DFT results

Cd2Re3Mn3Ge4 in Cmmm
functional: DFT-r2SCAN
volume: 17.7 Å³ per atom

RhIrBaP2 in I-4m2, neutral Ir-site vacancy, 25-atom cell
functional: r²SCAN-L
density of states within about 0.4 eV of the Fermi level: 0.557 states/eV per atom

(100) Pt7ZrGe2 surface in I4/mmm, 8.0 Å film
functional: rev-vdW-DF2
work function: 5.15 eV

(010) ZrSc4N5 surface in Immm, 6.7 Å film
functional: HSE12s
calculated band gap: 0.00 eV

(010) Ga2Zr surface in Cmmm, 12.8 Å film
functional: AM05
work function: 3.61 eV

(100) BiPd2Ca2 surface in C2/c, 19.4 Å film
functional: vdW-DF3-opt1
work function: 3.12 eV

Na2MgSnSe4 in I-4, Li substituting for Na (site 1 of 2), 1 in 8
functional: DFT-PBEsol
lattice constant a: 6.822 Å
lattice constant c: 9.672 Å
mean distance from the doped site to its 4 nearest neighbours: 2.605 Å
change in volume per atom: -1.831 %

CoInF6 in R-3, Pb atom occupying an In lattice site, 1 in 4
functional: r²SCAN+rVV10
net spin moment of the cell: 15 μB
largest spin moment on one atom: 3.114 μB

Pb2TlKBr6 in R3, S atom occupying a Br lattice site (site 1 of 2), 1 in 18
functional: DFT-HSE06
lattice constant a: 8.013 Å
lattice constant c: 20.69 Å
mean distance from the doped site to its 4 nearest neighbours: 2.943 Å
change in volume per atom: -2.044 %

(100) FeRu3Sc4 surface in I4/mmm, 8.9 Å film
functional: MACE-MPA-0 (machine-learned potential)
surface energy: 1.66 J/m²

(001) WTa2Ge6 surface in C222, 13.4 Å film
functional: MACE-MPA-0 (machine-learned potential)
surface energy: 1.36 J/m²

(0001) Fe4Mn surface in R-3m, 8.0 Å film
functional: DFT-PBEsol
work function: 4.21 eV

ordered ZrSe1.5Te0.5 in C2/m
functional: HSE06+D3
calculated band gap: 0.42 eV

AlCa2GeAs in P21/m
functional: SevenNet-0 (machine-learned potential)
lowest optical phonon at the zone centre (negative if imaginary): 61.29 cm⁻¹

(110) Au2Ni surface in I4/mmm, 10.0 Å film
functional: DFT-PBEsol
surface energy: 1.57 J/m²

(11-20) TlAgO2 surface in R-3m, 12.0 Å film
functional: HSE03
calculated smallest direct gap: 0.528 eV

Ni2Ga2Al in P-3m1
functional: TASK
density of states within about 0.2 eV of the Fermi level: 0.229 states/eV per atom

Bi2CaO4 in R-3m
functional: DFT (LDA)
elastic constant C44: -0.19 GPa

(110) GaGe2Sb surface in I-42d, 8.4 Å film
functional: DFT-PBEsol
density of states within about 0.2 eV of the Fermi level: 0.182 states/eV per atom

Ga6ScLa in P4/mmm
functional: SOGGA
density of states within about 0.4 eV of the Fermi level: 0.446 states/eV per atom

MgBeC in F-43m
functional: DFT-r2SCAN
hole mass (harmonic mean over directions): 0.406 m_e
energy of mixing from Mg2C and Be2C in the Fm-3m structure: 237.1 meV/atom

Ag2RhMg6 in P-3m1
functional: DFT-r2SCAN
energy of formation: -0.19 eV per atom

WV2HfO10 in P4, neutral vanadium-site vacancy, 28-atom cell
functional: DD-RSH-CAM
calculated widest gap near the Fermi level: 2.575 eV
calculated gap between filled and empty levels: 0.160 eV
net spin moment of the cell: 1 μB
largest spin moment on one atom: 0.235 μB

Zr5Pb3Se in P63/mcm, neutral Se vacancy, 36-atom cell, from the pure elements
functional: r²SCAN+SOC
remark: doubtful: it includes the strain energy of another functional's geometry
defect formation energy: 2.04 eV

TaRhNiZn in I-4m2, Ti substituting for Ta, 1 in 8
functional: HISS
remark: doubtful: the average over energy may be far from the value at the Fermi level itself, and can even change the other way
density of states within about 0.4 eV of the Fermi level: 0.166 states/eV per atom

Cu12AgNiGe2 in Imm2
functional: DFT-r2SCAN
energy of formation: 0.03 eV per atom

Al3Co3NbTa2Li3 in Imm2
functional: DFT-HSE06
density: 7.980 g/cm³
mean distance to the nearest neighbour: 2.539 Å
lattice constant a: 4.159 Å
lattice constant b: 12.48 Å
lattice constant c: 5.882 Å
mean distance from Ta to its 8 nearest neighbours: 2.549 Å

(100) InAgCa2 surface in Pmma, 10.5 Å film
functional: DFT-r2SCAN
remark: doubtful
density of states within about 0.2 eV of the Fermi level: 0.665 states/eV per atom

(101) Ag4Au5Ge surface in P4/mmm, 8.6 Å film
functional: DFT-HSE06
density of states within about 0.2 eV of the Fermi level: 0.259 states/eV per atom

PdNiCo2Fe in P-1
functional: DFT-PBEsol
density of states within about 0.4 eV of the Fermi level: 1.064 states/eV per atom
spin polarisation near the Fermi level: -55.67 %
largest spin moment on one atom: 2.593 μB
energy of mixing from FeCo2Ni2 and FeCo2Pd2 in the C2/m structure: 10.02 meV/atom

Ni4Ca3Si4N3 in I4/mmm, Al atom occupying a Si lattice site (site 1 of 2), 25% Al
functional: DFT-r2SCAN
lattice constant a: 3.623 Å
lattice constant c: 30.05 Å
mean distance from the doped site to its nearest neighbour: 1.794 Å
change in volume per atom: 2.092 %

Zn5Rh2La in Immm, Ga atom occupying a Zn lattice site (9-fold site), 1 in 20
functional: DFT-r2SCAN
density of states within about 0.4 eV of the Fermi level: 0.457 states/eV per atom